Calculated properties

ZrTaMo2S8 (#25), W_Mo center (site 1 of 2), 1 in 4
functional: r2SCAN+SOC
remark: doubtful: it includes the strain energy of another functional's geometry
substitution energy: 0.20 eV